Q: What does r²SCAN+rVV10 give for Sn₂PtS₄Se₂ (space group P3m1, trigonal)?
A: The hole mass (harmonic mean over directions) is 1.244 m_e.

Q: What does TASK give for MgCd₃SeTe₃ (space group Pm, monoclinic)?
A: The hole mass (harmonic mean over directions) is 0.345 m_e.

Q: What does BLYP+D3 give for BiAsTe3 (space group P21/m)?
A: The hole mass (harmonic mean over directions) is 0.526 m_e.

Q: What does DFT-PBEsol give for Na2PtS2 (space group Immm)?
A: The hole mass (harmonic mean over directions) is 1.089 m_e.

Task: estimate the v2-sregTM result for GaAl5SbAs5 (space group P3m1).
Answer: hole mass (harmonic mean over directions) 0.299 m_e

Q: What does PBEsol+D3(BJ)+U give for RbCa₃ZnPAs₂ (space group Pmm2, orthorhombic) (remark: doubtful)?
A: The hole mass (harmonic mean over directions) is 0.442 m_e.

Q: What does r²SCAN+SOC give for Na2MgSnBr6 (space group R3)?
A: The hole mass (harmonic mean over directions) is 3.558 m_e.

Q: What does r²SCAN+D3(BJ) give for Fr₂NaBiH₂F₄ (space group I4/mmm, tetragonal)?
A: The hole mass (harmonic mean over directions) is 1.324 m_e.

Q: What does DFT-PBEsol give for Al₃AsSb₂ (space group Pmm2, orthorhombic)?
A: The hole mass (harmonic mean over directions) is 0.297 m_e, the shear modulus (Hill average) is 31.85 GPa, the Young's modulus (Hill average) is 80.93 GPa, the Poisson's ratio (Hill average) is 0.271 and the Vickers hardness (empirical estimate) is 4.809 GPa.

Task: estimate the DFT-PBEsol result for KNaAg₂Te₂ (space group P3̄m1, trigonal).
Answer: hole mass (harmonic mean over directions) 0.115 m_e, shear modulus (Hill average) 14.81 GPa, Young's modulus (Hill average) 37.61 GPa, elastic constant C11 83.49 GPa and elastic constant C12 36.93 GPa

Q: What does LDA+U give for MgLa₂HfO₆ (space group R3̄, rhombohedral)?
A: The hole mass (harmonic mean over directions) is 1.041 m_e.

Task: estimate the DFT (LDA) result for Al₂AsSb (space group I4̄2d, tetragonal).
Answer: hole mass (harmonic mean over directions) 0.254 m_e, shear modulus (Hill average) 36.96 GPa, Young's modulus (Hill average) 93.12 GPa, elastic constant C11 98.80 GPa, elastic constant C12 47.31 GPa and elastic constant C13 47.69 GPa

Q: What does rMS-RPBEl give for K2Pd3Se4 (space group Fmmm) (remark: doubtful)?
A: The hole mass (harmonic mean over directions) is 1.613 m_e.

Task: estimate the WC result for Mg2AsH (space group R-3m) (remark: doubtful).
Answer: hole mass (harmonic mean over directions) 0.381 m_e

Task: estimate the DFT-HSE06 result for SrMg2H6 (space group P-31m) (remark: doubtful).
Answer: hole mass (harmonic mean over directions) 0.893 m_e

Q: What does SCAN+rVV10 give for KRhTe₂ (space group P3̄m1, trigonal)?
A: The hole mass (harmonic mean over directions) is 0.543 m_e.